Calculated properties

The etch step (*Ge)2(*GeH)SiH + H2O2(g) → (*Ge)2SiH(OH) + *GeH(OH) (H2O2 breaking the Si-Ge dimer bond) on Si0.5Ge0.5(100)-(2×1), with one H on each dimer atom (at a site where one Si atom starts bonded to H at 1.49, Ge at 2.38, Ge at 2.39, Ge at 2.44 Å, 1.22 nm² cell) was studied in rev-vdW-DF2//r2SCAN+rVV10 (remark: not checked against measurements; one random arrangement of the alloy), where its product energy with respect to the separated reactants equals -4.38 eV. Within RPBE//rev-vdW-DF2, CH₂CH* dissociation to CH₂C* + H* at the (211) surface of iridium (remark: not checked against measurements) is found to have a reaction energy at infinite separation of the adsorbed species of -0.07 eV. Within optB88-vdW//rev-vdW-DF2, CH₃OH* + Br* -> CH₃O* + HBr* on Mo (111) (remark: not checked against measurements) is found to have a reaction energy at infinite separation of the adsorbed species of 1.35 eV. Within optB88-vdW//r2SCAN+rVV10, the reaction HfCl4 → HfCl3* + Cl* at a full inhibitor layer of trimethoxy(propyl)silane (bound by Si(nPr)(OMe)3 → SiC6H15O3* + ½ H2; 1.8 per nm²) on clean Pt(111) surface (lateral cell area: 1.67 nm²) (remark: not checked against measurements) is found to have a ΔE_rxn (separated reactants → adsorbed products) of -1.01 eV. SiH₃_ads → SiH₂_ads + H_ads on silicon-terminated TaSi₂(101̄2) was studied in r2SCAN+rVV10//rev-vdW-DF2 (remark: not checked against measurements), where its reaction energy at infinite separation of the adsorbed species equals -0.38 eV. Within r2SCAN+rVV10//rev-vdW-DF2, the elementary step CO* → C* + O* on CoSi(100) (Co/Si-terminated) (remark: not checked against measurements; the surface itself rearranges; the slab's lower magnetic state isn't used) is found to have a reaction energy at infinite separation of the adsorbed species of 1.52 eV. The etch step *Al + *OH + HF(g) + NH3(g) → *Al-F + H2O(g) + NH3(g) (HF turning OH into H2O, with NH3 as the proton's relay) on (0001) surface of AlN with 3/4 of the first-layer aluminum atoms bonded to OH and 1/4 to H₂O (periodic slab with a lateral area of 1.00 nm²) was studied in r2SCAN+rVV10 (remark: not checked against measurements; the polar slab has an unscreened field; the surface is metastable, as it has a lower form), where its ΔE on going from isolated reactants to isolated products at the preferred site among those tested equals -0.52 eV. Within RPBE//rev-vdW-DF2, the decomposition of adsorbed Ta(NH₃)Br₅ to adsorbed Ta(NH₃)Br₄ and adsorbed Br on the nitrogen-terminated (101̄1) face of ε-TaN (remark: this method puts whole depositions too far uphill) is found to have a reaction energy at infinite separation of the adsorbed species of -3.07 eV. H loss from adsorbed NH₂N to give NHN* and H* on β-Mo₂N(001) with Mo/N termination was studied in rev-vdW-DF2 (remark: not checked against measurements), where its reaction energy at infinite separation of the adsorbed species equals -0.71 eV. Within rev-vdW-DF2, the elementary step CHCC(C)CC* + * → CCCC* + CHC* on Ru(101̄1) (remark: not checked against measurements) is found to have a reaction energy at infinite separation of the adsorbed species of -0.32 eV. Al(CH₃)F* → AlF* + CH₃* on Al-terminated RuAl(100) was studied in rev-vdW-DF2 (remark: this method puts whole depositions too far uphill), where its reaction energy at infinite separation of the adsorbed species equals 0.41 eV. Within r2SCAN+rVV10//rev-vdW-DF2, the reaction Ni(tmeda)Cl* → Ni(tmeda)* + Cl* on Ni-terminated δ-Ni2Si(100) (axes b < a < c) (tmeda: tetramethylethylenediamine) (remark: this method puts whole depositions too far uphill) is found to have a reaction energy at infinite separation of the adsorbed species of -0.38 eV. dissociation of adsorbed WOF₄ into WOF₃* and F* on Si-terminated t-WSi₂(112) (tetragonal) was studied in r2SCAN+rVV10//rev-vdW-DF2 (remark: this method puts whole depositions too far uphill), where its reaction energy at infinite separation of the adsorbed species equals -2.79 eV. Within RPBE//rev-vdW-DF2, the reaction CpH* → (Cp)* + H* on Si-terminated tetragonal MoSi2(112) (remark: not checked against measurements; the surface itself rearranges) is found to have a reaction energy at infinite separation of the adsorbed species of 0.26 eV. Within r2SCAN+rVV10, the etch step (*N)2SiF2 + HF(g) → (*N)SiF3 + *NH (HF breaking the Si-N back bond, with a neighbouring group of the surface as the proton's relay; once the site has reacted with 1 HF; the site also has a dative bond to *NH) on a-Si₃N₄ (NH₂ areal density = 4.3 nm⁻², NH areal density = 4.3 nm⁻²) (at the Si that starts bonded to F at 1.64, F at 1.68, N at 1.86, N at 1.96 and N at 1.97 Å, whose 1.86 Å bond breaks, 1.16 nm² cell) (remark: not checked against measurements; its edge-sharing tetrahedra may be unusually reactive; one patch of a glass that a learned potential made; one site of one small amorphous model; other bonds change too; the surface is metastable, as it has a lower form) is found to have an energy of reaction (infinitely separated reactants to product) of -4.03 eV. Within optB88-vdW//rev-vdW-DF2, the reaction Al(CH3CH(CH3)O)(N(CH3)2)2* → Al(N(CH3)2)2* + CH3CH(CH3)O* on Al-terminated γ-TiAl(110) (remark: this method puts whole depositions too far uphill) is found to have a reaction energy at infinite separation of the adsorbed species of 0.09 eV.